formula	space group	case	experimental value	theory	remark	result
VCoNi3Si7	Amm2	As substituting for Si (site 3 of 5), 1 in 14	-	PET-OMat-S (machine-learned potential)	-	substitution energy E_sub 0.75 eV
indium(II) telluride (InTe)	I4/mcm, #140	substitutional Er on the In site (4-fold site), substitution level 1/16	-	GGA-PBEsol	-	a 8.246 Å; lattice parameter c 7.149 Å; mean distance between the dopant and its 4 nearest neighbours 2.982 Å; ΔV_atom/V_atom -0.446 %
Sc-Au-Ga compound ScAu8Ga2	P-1, #2	(010) face, 9.8 Å thick	-	GGA-PBEsol	-	density of electronic states g(E) within roughly 0.2 eV on either side of the Fermi level 0.339 states/eV per atom
calcium silver fluoride CaAgF3	R3c, #161	neutral Cu in an interstitial position, 30-site supercell	-	HSE	doubtful: a missing or small moment may come from starting with too little spin, or none	calculated largest gap near EF 2.584 eV; calculated E_LUMO − E_HOMO 0.000 eV
ZnSe	Pmmn	(010) surface, 18.4 Å film	ZnSe (phase not stated): ionisation energy 6.82 eV (photothreshold)	r²SCAN	-	VBM depth below vacuum 5.84 eV
Ga4Al2P3Sb3	Cm	Ge substituting for Al (next to 2 P and 2 Sb), 1 in 6	-	GGA-PBEsol	-	substitution energy E_sub 1.29 eV
SrMg4Ga2	Cmmm	(100) surface, 4.5 Å film	-	HSE	doubtful	density of electronic states g(E) within roughly 0.2 eV on either side of the Fermi level 0.464 states/eV per atom
cesium calcium cadmium iodide Cs2CaCdI6	P-3m1, #164	(10-10) face, 7.1 Å thick	-	LDA	-	electron affinity (EA) 3.11 eV
cadmium mercury selenide CdHg2Se3	Cc, #9	-	-	HSE	doubtful: it includes the strain energy of another functional's geometry	E_form -0.46 eV atom⁻¹
PbCd3Se3S	Cm, #8	-	-	r²SCAN	-	E_form -0.68 eV atom⁻¹
Mg2Zr3O8	C2/m	Sb substituting for Zr (site 2 of 2), 1 in 6	-	rev-vdW-DF2	doubtful	total magnetic moment per cell 0.495 Bohr magnetons; maximum local spin moment 0.123 Bohr magnetons
(11-20) Cd2ZnS2Te surface	P3m1, #156	8.3 Å thick	-	GGA-PBEsol	-	surface energy σ 0.20 J/m²
La-Ru-Co compound LaRuCo2	R3m, #160	(11-20) face, 8.3 Å thick	-	r²SCAN+rVV10	doubtful: it includes the strain energy of another functional's geometry	surface energy σ 1.84 J/m²
In4NPAs2	Pmm2, #25	substitutional Ge on the P site, substitution level 1/4	-	GGA-PBEsol	-	substitution energy E_sub 1.19 eV
bismuth arsenide BiAs3	R-3m, #166	neutral As vacancy, 32-site supercell	-	HLE17	-	density of electronic states g(E) within roughly 0.4 eV on either side of the Fermi level 0.217 states/eV per atom
ordered In0.25Al0.75N	Amm2, #38	neutral N vacancy (next to 3 Al and 1 In), 32-site supercell	-	HSE	-	calculated largest gap near EF 2.132 eV; calculated E_LUMO − E_HOMO 0.361 eV; total magnetic moment per cell 1 Bohr magnetons; maximum local spin moment 0.094 Bohr magnetons
(001) PtPS surface	P213, #198	8.7 Å thick	-	GGA-PBEsol	-	density of electronic states g(E) within roughly 0.2 eV on either side of the Fermi level 0.335 states/eV per atom
Ga2AlAsSb2	Pm, #6	substitutional Sn on the Ga site (site 3 of 4), substitution level 1/8	-	r²SCAN+rVV10+SOC	doubtful: it includes the strain energy of another functional's geometry	substitution energy E_sub 1.11 eV
Sr3YZn4	P4/mmm	(110) surface, 10.6 Å film	-	HSE	-	workfunction 2.94 eV
Ti-Ru-Pt-Al compound TiRuPtAl	P4mm, #99	(110) face, 4.4 Å thick	-	GGA-PBEsol	-	surface energy σ 1.89 J/m²
HfZr2Ti5N4	Pmm2	O substituting for N (next to 1 Hf and 5 Ti), 1 in 12	-	GGA-PBEsol	-	density of electronic states g(E) within roughly 0.4 eV on either side of the Fermi level 0.533 states/eV per atom
V-Ir-Zn compound V2Ir3Zn	P4/mmm, #123	-	-	r²SCAN+SOC	-	E_form -0.48 eV atom⁻¹
indium gallium aluminum phosphide InGaAl5P7	R3m, #160	neutral P antisite on the Al site (site 3 of 5), 42-site supercell	-	GGA-PBEsol	-	average displacement of first-nearest-neighbor atoms away from the defect site 0.011 Å; largest displacement magnitude among host-lattice atoms 0.049 Å
(100) Cs4TeHI surface	I4mm, #107	14.1 Å thick	-	WC	-	calculated band-gap energy 1.41 eV
Sc-Fe-Pt compound Sc2FePt	P4/mmm, #123	(110) face, 11.2 Å thick	-	r²SCAN	-	mean nearest-neighbour distance 2.669 Å; separation of the film's two opposite outermost atomic planes 9.610 Å; smallest interatomic separation 2.591 Å
silver technetium bromide Ag2TcBr6	R-3, #148	two-dimensional crystal, 1 layer thick	-	rVV10	-	cleavage energy 0.35 J/m²
(11-20) B2PSb surface	R3m, #160	8.6 Å thick	-	r²SCAN	-	mean nearest-neighbour distance 2.010 Å; separation of the film's two opposite outermost atomic planes 7.762 Å; smallest interatomic separation 1.895 Å
Cu2HgSiS4	I-42m, #121	-	-	MACE-MPA-0 (machine-learned potential)	-	bulk modulus B 70 GPa
RuCoCu	P-3m1	(10-10) surface, 4.5 Å film	-	HSE	doubtful: the run may have ended in a false, metastable or unconverged electronic or spin state	net magnetization 1.27 μ_B/atom
MgCd2S2Te	P3m1, #156	-	-	r²SCAN	-	harmonic mean of the directional hole effective masses 0.318 m_e
Zr-Mn-Zn-Cu compound ZrMnZn2Cu2	Imm2, #44	-	-	LDA	-	magnetocrystalline anisotropy energy (positive for an easy axis) 0.000 meV per atom; MAE per unit volume (positive for easy-axis anisotropy) -0.001 MJ/m³; M_orb for the most magnetic atomic species 0.035 Bohr magnetons; ΔE_mix vs. F-43m ZrMnZn4 and F-43m ZrMnCu4 -23.97 meV per atom; VRH Poisson's ratio 0.292; longitudinal wave speed cL in a polycrystal 5.433 km s⁻¹
Pd-Zn-Al compound Pd5Zn2Al	I4/mmm, #139	(100) face, 10.0 Å thick	-	HSE	-	density of electronic states g(E) within roughly 0.2 eV on either side of the Fermi level 0.261 states/eV per atom